First-principles data

Q: What does DFT-r2SCAN give for monoclinic KSeO₂F (P2₁/m, No. 11)?
A: The B/G is 1.87, the P-wave velocity VP is 3.41 km/s, the transverse elastic wave velocity vt is 1.91 km/s, the Debye-averaged speed of sound is 2.12 km/s, the Debye temperature θD is 239 K and the minimal lattice thermal conductivity (k_min) is 0.58 W/m-K.

Q: What does DFT-r2SCAN give for Fe6Co (I4/mmm) (remark: metallic, and in good metals electrons carry most of the heat)?
A: The B/G is 2.36, the P-wave velocity VP is 5.97 km/s, the transverse elastic wave velocity vt is 3.10 km/s, the Debye-averaged speed of sound is 3.47 km/s, the Debye temperature θD is 457 K and the minimal lattice thermal conductivity (k_min) is 1.3 W/m-K.

Q: What does DFT-r2SCAN give for VFeGaC (P-3m1) (remark: metallic, and in good metals electrons carry most of the heat)?
A: The B/G is 1.59, the P-wave velocity VP is 6.95 km/s, the transverse elastic wave velocity vt is 4.07 km/s, the Debye-averaged speed of sound is 4.51 km/s, the Debye temperature θD is 599 K and the minimal lattice thermal conductivity (k_min) is 1.7 W/m-K.

Task: estimate the DFT-r2SCAN result for rhombohedral LaZn₃As₃ (R3̄, No. 148).
Answer: B/G 1.76, P-wave velocity VP 4.36 km/s, transverse elastic wave velocity vt 2.48 km/s, Debye-averaged speed of sound 2.76 km/s, Debye temperature θD 290 K and minimal lattice thermal conductivity (k_min) 0.65 W/m-K

Task: estimate the r²SCAN+U result for Sr2MnUO6 (P21/c).
Answer: B/G 2.40, P-wave velocity VP 5.31 km/s, transverse elastic wave velocity vt 2.75 km/s, Debye-averaged speed of sound 3.08 km/s, Debye temperature θD 378 K and minimal lattice thermal conductivity (k_min) 1.0 W/m-K

Task: estimate the r²SCAN+rVV10 result for BaSn6Bi2 (C2/m) (remark: metallic, and in good metals electrons carry most of the heat).
Answer: B/G 2.23, P-wave velocity VP 2.72 km/s, transverse elastic wave velocity vt 1.44 km/s, Debye-averaged speed of sound 1.61 km/s, Debye temperature θD 152 K and minimal lattice thermal conductivity (k_min) 0.31 W/m-K

Q: What does DFT-r2SCAN give for Ca6CuAg5 (Cmmm) (remark: metallic, and in good metals electrons carry most of the heat)?
A: The B/G is 2.51, the P-wave velocity VP is 3.60 km/s, the transverse elastic wave velocity vt is 1.84 km/s, the Debye-averaged speed of sound is 2.06 km/s, the Debye temperature θD is 211 K and the minimal lattice thermal conductivity (k_min) is 0.48 W/m-K.

Q: What does DFT-r2SCAN give for BaCr2O7 (C2/c)?
A: The B/G is 1.96, the P-wave velocity VP is 3.64 km/s, the transverse elastic wave velocity vt is 2.01 km/s, the Debye-averaged speed of sound is 2.24 km/s, the Debye temperature θD is 264 K and the minimal lattice thermal conductivity (k_min) is 0.67 W/m-K.

Q: What does DFT-r2SCAN give for YFeSi2 (P21/m) (remark: metallic, and in good metals electrons carry most of the heat)?
A: The B/G is 1.45, the P-wave velocity VP is 6.52 km/s, the transverse elastic wave velocity vt is 3.90 km/s, the Debye-averaged speed of sound is 4.32 km/s, the Debye temperature θD is 508 K and the minimal lattice thermal conductivity (k_min) is 1.2 W/m-K.

Task: estimate the DFT-r2SCAN result for ZnS (P3m1).
Answer: B/G 2.20, P-wave velocity VP 5.52 km/s, transverse elastic wave velocity vt 2.94 km/s, Debye-averaged speed of sound 3.28 km/s, Debye temperature θD 362 K and minimal lattice thermal conductivity (k_min) 0.87 W/m-K
As measured, ZnS (phase not stated) has a longitudinal speed of sound of 5.47 km/s. As measured, ZnS (sphalerite, F-43m) has a transverse speed of sound of 2.56 km/s (mean value for mineral) and a Debye temperature of 341 K (0 K).

Task: estimate the DFT-r2SCAN result for cubic Ba₂LaSbO₆ (Fm3̄m, No. 225).
Answer: B/G 2.31, P-wave velocity VP 5.65 km/s, transverse elastic wave velocity vt 2.96 km/s, Debye-averaged speed of sound 3.31 km/s, Debye temperature θD 389 K and minimal lattice thermal conductivity (k_min) 1.0 W/m-K

Q: What does DFT-r2SCAN give for tetragonal Au₅Zn₄Al (P4/mmm, No. 123) (remark: metallic, and in good metals electrons carry most of the heat)?
A: The B/G is 6.16, the P-wave velocity VP is 3.52 km/s, the transverse elastic wave velocity vt is 1.28 km/s, the Debye-averaged speed of sound is 1.46 km/s, the Debye temperature θD is 173 K and the minimal lattice thermal conductivity (k_min) is 0.54 W/m-K.